[WC] Ti2Zn3Rh3 (space group R-3m), 1 + 1 superlattice: average DOS within approximately ±0.4 eV of the Fermi level = 0.870 states/eV per atom
[PBEsol+D3] Cu6InSn (space group P-6m2, #187), superlattice, 1/1 stacking: average DOS within approximately ±0.4 eV of the Fermi level = 0.297 states/eV per atom
[r2SCAN+D3(BJ)] ordered Hf0.5Ti0.5S2 (space group P-3m1, #164), superlattice, 2/2 stacking: average DOS within approximately ±0.4 eV of the Fermi level = 0.342 states/eV per atom
[DFT (LDA)] TaNbMn2Fe2 (space group Imm2, #44), superlattice, 1/1 stacking: average DOS within approximately ±0.4 eV of the Fermi level = 1.418 states/eV per atom
[MGGAC] TaNbNi3 (space group P21/m), 2 + 2 superlattice: average DOS within approximately ±0.4 eV of the Fermi level = 0.545 states/eV per atom
[hybrid DFT (HSE06)] Mg2Cd2CoCu3 (space group P4mm, #99), superlattice, 1/1 stacking: average DOS within approximately ±0.4 eV of the Fermi level = 0.256 states/eV per atom, spin polarization around the Fermi energy = -6.08 %, maximum atom-resolved spin moment = 1.910 μB
[DFT-PBEsol] ordered Mo0.5W0.5N (space group P-6m2, #187), superlattice, 3/3 stacking: average DOS within approximately ±0.4 eV of the Fermi level = 0.539 states/eV per atom
[DFT-PBEsol] Pd4AgAuSn2 (space group P4/nmm, #129), superlattice, 2/2 stacking: average DOS within approximately ±0.4 eV of the Fermi level = 0.404 states/eV per atom
[DFT (r2SCAN)] AgCu6In (space group P-6m2, #187) (remark: doubtful: the k-mesh, or the interpolation on it, may be too coarse): average DOS within approximately ±0.4 eV of the Fermi level = 0.242 states/eV per atom
[DFT (r2SCAN)] BaWNiAs2 (space group I-4m2, #119): average DOS within approximately ±0.4 eV of the Fermi level = 0.635 states/eV per atom
[optPBE-vdW] RhSnPb (space group Cmce, #64), superlattice, 1/1 stacking: average DOS within approximately ±0.4 eV of the Fermi level = 0.480 states/eV per atom
[DFT-PBEsol] LaRhIn2 (space group Cmcm, #63): average DOS within approximately ±0.4 eV of the Fermi level = 0.494 states/eV per atom
[DFT-PBEsol] CaCe3Se2S2 (space group Pmm2, #25), superlattice, 2/2 stacking: average DOS within approximately ±0.4 eV of the Fermi level = 3.010 states/eV per atom, spin polarization around the Fermi energy = 54.39 %, maximum atom-resolved spin moment = 0.790 μB
[DFT-PBEsol] LiIr2Sn2 (space group Pmmn): average DOS within approximately ±0.4 eV of the Fermi level = 0.410 states/eV per atom
[WC] ScTiGe (space group P4/nmm): average DOS within approximately ±0.4 eV of the Fermi level = 0.896 states/eV per atom
[PBEsol+SOC] Fe2Co4AlGa (space group P4/nmm, #129), superlattice, 2/2 stacking: average DOS within approximately ±0.4 eV of the Fermi level = 0.513 states/eV per atom, maximum atom-resolved spin moment = 2.739 μB, maximum absolute site-resolved orbital moment m_orb = 0.052 μB